Computed values

Calculations on an O atom (bonded to 2 In and 1 Ga; 3.71 Å from the defect) at an O vacancy holding one H (charge -1; as H on metal; the missing O was bonded to 2 In and 1 Ga; nearest metals Ga at 2.0 Å, In at 2.6 Å, In at 2.9 Å, Ga at 2.9 Å and Zn at 3.3 Å) in a-InGaZnO$_4$ (low density, 5.53 g/cc) with HSE06 on r²SCAN geometries (remark: such values missed their lab check; a learned potential made the glass; metals trap two of the electrons, and in HSE06 such forms are almost never as stable as charge +1) yield an oxygen-17 quadrupolar coupling C_Q of 3.96 MHz.
With r2SCAN, we obtain for an O atom (bonded to 3 Ga; 3.89 Å from the defect) at an O vacancy holding two H (charge +2; as one H on metal and a hydroxyl; the missing O was bonded to 1 In and 2 Ga; nearest metals In at 2.0 Å, Ga at 2.2 Å, Ga at 2.2 Å, Ga at 3.2 Å and In at 3.3 Å) in amorphous In-Ga oxide (In:Ga = 1:1) (remark: such values missed their lab check; a learned potential made the glass; the structure isn't a minimum in HSE06) an oxygen-17 quadrupolar coupling C_Q of 6.66 MHz and an asymmetry parameter of the nuclear quadrupole interaction of 0.23.
Calculations on an O atom (bonded to 2 Ga and 1 Zn; 3.55 Å from the defect) at an O vacancy (charge +2; the missing O was bonded to 1 In and 2 Ga; nearest metals Ga at 2.0 Å, In at 2.4 Å, Ga at 2.6 Å, Zn at 2.6 Å and In at 3.2 Å) in amorphous In-Ga-Zn-O (In:Ga:Zn = 1:2:1) with LAK on r²SCAN geometries (remark: such values missed their lab check; a learned potential made the glass; includes a lasting rearrangement of the glass) yield an oxygen-17 quadrupolar coupling C_Q of 4.90 MHz.
With r2SCAN, we obtain for an O atom (bonded to 4 In; 3.22 Å from the defect) at an O vacancy (charge 0; the missing O was bonded to 3 In; nearest metals In at 1.5 Å, In at 1.8 Å, In at 3.0 Å, In at 3.6 Å and In at 3.7 Å) in am-In$_2$O$_3$ (remark: such values missed their lab check; a learned potential made the glass) an oxygen-17 quadrupolar coupling C_Q of -1.86 MHz and an asymmetry parameter of the nuclear quadrupole interaction of 0.76.
Calculations on an O atom (bonded to 2 In and 1 Ga at 1.90 to 2.07 Å) in amorphous In-Ga-Zn oxide (In:Ga:Zn = 4:1:1) (defect-free, quenched sample 3) with r²SCAN with semicore states (remark: such values missed their lab check; a learned potential made the glass) yield an oxygen-17 quadrupolar coupling C_Q of 4.89 MHz.
With HSE06 on r²SCAN geometries, we obtain for an O atom (bonded to 2 In, 1 Ga and 1 Zn at 1.96 to 2.16 Å) in amorphous In-Ga-Zn oxide (In:Ga:Zn = 2:1:1) (defect-free, quenched sample 2) (remark: such values missed their lab check; a learned potential made the glass) an oxygen-17 quadrupolar coupling C_Q of -2.50 MHz.
With r2SCAN, we obtain for an O atom (bonded to 2 In and 1 Ga; 3.98 Å from the defect) at an O vacancy (charge 0; the missing O was bonded to 1 In and 2 Ga; nearest metals Ga at 2.0 Å, In at 2.0 Å, Ga at 2.7 Å, Ga at 3.2 Å and In at 3.5 Å) in amorphous indium gallium oxide with an atomic In:Ga ratio of 3:1 (remark: such values missed their lab check; a learned potential made the glass) an oxygen-17 quadrupolar coupling C_Q of -4.54 MHz and an asymmetry parameter of the nuclear quadrupole interaction of 0.85.
Calculations on an O atom (bonded to 1 In, 1 Ga and 1 Zn; 3.69 Å from the defect) at an O vacancy holding two H (charge +2; as one H on metal and a hydroxyl; the missing O was bonded to 2 In and 2 Zn; nearest metals Zn at 1.8 Å, In at 2.1 Å, In at 2.4 Å, Zn at 3.0 Å and Ga at 3.4 Å) in amorphous In-Ga-Zn-O (In:Ga:Zn = 1:1:2) with HSE06 on r²SCAN geometries (remark: such values missed their lab check; a learned potential made the glass) yield an oxygen-17 quadrupolar coupling C_Q of 4.55 MHz.
Calculations on an O atom (bonded to 1 In, 1 Ga and 1 Zn at 1.85 to 1.99 Å) in amorphous In-Ga-Zn-O (In:Ga:Zn = 1:1:4) (quenched, defect-free, sample ID 3) with r2SCAN (remark: such values missed their lab check; a learned potential made the glass) yield an oxygen-17 quadrupolar coupling C_Q of 5.32 MHz and an asymmetry parameter of the nuclear quadrupole interaction of 0.70.
Calculations on an O atom (bonded to 3 In and 1 Zn; 3.49 Å from the defect) at an O vacancy holding two H (charge 0; as two H on metals; the missing O was bonded to 1 In, 1 Ga and 1 Zn; nearest metals Zn at 1.9 Å, Ga at 1.9 Å, In at 2.3 Å, Zn at 3.4 Å and Zn at 3.5 Å) in amorphous In-Ga-Zn-O (In:Ga:Zn = 5:1:6) with HSE06 on r²SCAN geometries (remark: such values missed their lab check; a learned potential made the glass) yield an oxygen-17 quadrupolar coupling C_Q of -3.35 MHz.
Calculations on an O atom (bonded to 2 In and 1 Ga; 2.78 Å from the defect) at an O vacancy (charge +2; the missing O was bonded to 4 In; nearest metals In at 2.0 Å, In at 2.3 Å, In at 2.4 Å, In at 2.4 Å and Ga at 3.3 Å) in amorphous In-Ga-Zn oxide (In:Ga:Zn = 3:1:2) with r2SCAN (remark: such values missed their lab check; a learned potential made the glass; includes a lasting rearrangement of the glass) yield an oxygen-17 quadrupolar coupling C_Q of 5.18 MHz and an asymmetry parameter of the nuclear quadrupole interaction of 0.36.
With r2SCAN, we obtain for an O atom (of a hydroxyl; neighbours Ga at 1.87 Å (which has 4 O), Ga at 1.89 Å (4 O); H at 0.975 Å; 0.98 Å from the defect) at an O vacancy holding two H (charge +2; as one H on metal and a hydroxyl; the missing O was bonded to 3 Ga; nearest metals Ga at 1.8 Å, Ga at 1.9 Å, Ga at 2.4 Å, Ga at 3.1 Å and Ga at 3.5 Å) in am-Ga$_2$O$_3$ (remark: such values missed their lab check; a learned potential made the glass; the sign means little, as η is near 1) an oxygen-17 quadrupolar coupling C_Q of 5.50 MHz and an asymmetry parameter of the nuclear quadrupole interaction of 0.94.
With LAK on r²SCAN geometries, we obtain for an O atom (bonded to 4 In at 2.11 to 2.46 Å) in amorphous indium zinc oxide with an atomic In:Zn ratio of 1:1 (quenched, defect-free, sample ID 3) (remark: such values missed their lab check; a learned potential made the glass) an oxygen-17 quadrupolar coupling C_Q of 2.51 MHz.
Calculations on an O atom (bonded to 1 Ga and 2 Zn at 1.85 to 1.94 Å) (the lower in coupling of 2 such) in amorphous In-Ga-Zn-O (In:Ga:Zn = 1:3:6) (quenched, defect-free, sample ID 3) with HSE06 on r²SCAN geometries (remark: such values missed their lab check; a learned potential made the glass) yield an oxygen-17 quadrupolar coupling C_Q of 5.43 MHz.
With r2SCAN, we obtain for an O atom (bonded to 3 In and 1 Zn at 1.95 to 2.43 Å) in amorphous In-Ga-Zn-O (In:Ga:Zn = 10:1:1) (quenched, defect-free, sample ID 3) (remark: such values missed their lab check; a learned potential made the glass) an oxygen-17 quadrupolar coupling C_Q of 3.15 MHz and an asymmetry parameter of the nuclear quadrupole interaction of 0.77.
With r2SCAN, we obtain for an O atom (bonded to 1 In, 1 Ga and 2 Zn; 3.53 Å from the defect) at an O vacancy (charge 0; the missing O was bonded to 1 In, 1 Ga and 2 Zn; nearest metals Zn at 1.7 Å, In at 1.7 Å, Ga at 2.0 Å, Zn at 2.4 Å and Zn at 3.5 Å) in amorphous In-Ga-Zn-O (In:Ga:Zn = 2:1:3) (remark: such values missed their lab check; a learned potential made the glass; it may ionize in a larger cell; includes a lasting rearrangement of the glass) an oxygen-17 quadrupolar coupling C_Q of 3.43 MHz and an asymmetry parameter of the nuclear quadrupole interaction of 0.28.
Calculations on an O atom (bonded to 3 In; to 4 In without the defect; 3.26 Å from the defect) at an O vacancy holding one H (charge -1; as H on metal; the missing O was bonded to 3 In; nearest metals In at 1.9 Å, In at 2.0 Å, In at 2.4 Å, In at 2.7 Å and Zn at 4.0 Å) in amorphous indium zinc oxide with an atomic In:Zn ratio of 5:1 with HSE06 on r²SCAN geometries (remark: such values missed their lab check; a learned potential made the glass; the structure isn't a minimum in HSE06; it may ionize in a larger cell; metals trap two of the electrons, and in HSE06 such forms are almost never as stable as charge +1; the sign means little, as η is near 1) yield an oxygen-17 quadrupolar coupling C_Q of -4.90 MHz.
With r²SCAN with semicore states, we obtain for an O atom (bonded to 1 In and 2 Ga at 1.81 to 2.22 Å) in amorphous In-Ga-Zn-O (In:Ga:Zn = 1:4:1) (quenched, defect-free, sample ID 2) (remark: such values missed their lab check; a learned potential made the glass) an oxygen-17 quadrupolar coupling C_Q of 4.56 MHz.
Calculations on an O atom (bonded to 1 In and 2 Ga at 1.84 to 2.19 Å) in amorphous In-Ga-Zn-O (In:Ga:Zn = 3:1:1) (quenched, defect-free, sample ID 2) with r2SCAN (remark: such values missed their lab check; a learned potential made the glass) yield an oxygen-17 quadrupolar coupling C_Q of 3.75 MHz and an asymmetry parameter of the nuclear quadrupole interaction of 0.67.
Calculations on an O atom (bonded to 1 In, 1 Ga and 2 Zn; 2.70 Å from the defect) at interstitial H (charge -1; as H on metal; nearest metals In at 1.8 Å, In at 2.2 Å, Zn at 2.4 Å, In at 2.5 Å and In at 3.1 Å) in amorphous In-Ga-Zn oxide (In:Ga:Zn = 4:2:3) with HSE06 on r²SCAN geometries (remark: such values missed their lab check; a learned potential made the glass; usually not the lowest form at this charge) yield an oxygen-17 quadrupolar coupling C_Q of -2.24 MHz.
Calculations on an O atom (bonded to 4 Zn; 3.07 Å from the defect) at an O vacancy holding one H (charge +1; as H on metal; the missing O was bonded to 1 Ga and 3 Zn; nearest metals Zn at 1.5 Å, Zn at 2.1 Å, Zn at 2.1 Å, Ga at 2.4 Å and Zn at 3.4 Å) in amorphous gallium zinc oxide with an atomic Ga:Zn ratio of 1:5 with LAK on r²SCAN geometries (remark: such values missed their lab check; a learned potential made the glass) yield an oxygen-17 quadrupolar coupling C_Q of 2.21 MHz.
With r2SCAN, we obtain for an O atom (bonded to 1 In, 1 Ga and 2 Zn; to 1 In, 1 Ga and 1 Zn without the defect; 3.08 Å from the defect) at an O vacancy holding two H (charge 0; as two H on metals; the missing O was bonded to 2 In, 1 Ga and 1 Zn; nearest metals Zn at 1.9 Å, In at 2.2 Å, Ga at 2.3 Å, In at 2.6 Å and Zn at 3.1 Å) in amorphous In-Ga-Zn-O (In:Ga:Zn = 2:1:2) (remark: such values missed their lab check; a learned potential made the glass; includes a lasting rearrangement of the glass) an oxygen-17 quadrupolar coupling C_Q of 3.32 MHz and an asymmetry parameter of the nuclear quadrupole interaction of 0.56.
With r2SCAN, we obtain for an O atom (bonded to 1 In and 2 Ga at 1.88 to 2.09 Å) in amorphous indium gallium oxide with an atomic In:Ga ratio of 1:5 (quenched, defect-free, sample ID 1) (remark: such values missed their lab check; a learned potential made the glass) an oxygen-17 quadrupolar coupling C_Q of 5.99 MHz and an asymmetry parameter of the nuclear quadrupole interaction of 0.09.
Calculations on an O atom (bonded to 1 Ga and 2 Zn; 2.63 Å from the defect) at an O vacancy holding one H (charge -1; as H on metal; the missing O was bonded to 3 Ga; nearest metals Ga at 1.6 Å, Ga at 1.8 Å, Ga at 2.1 Å, Ga at 3.4 Å and Ga at 3.6 Å) in amorphous In-Ga-Zn-O (In:Ga:Zn = 1:3:2) with HSE06 on r²SCAN geometries (remark: such values missed their lab check; a learned potential made the glass; metals trap two of the electrons, and in HSE06 such forms are almost never as stable as charge +1) yield an oxygen-17 quadrupolar coupling C_Q of 5.79 MHz.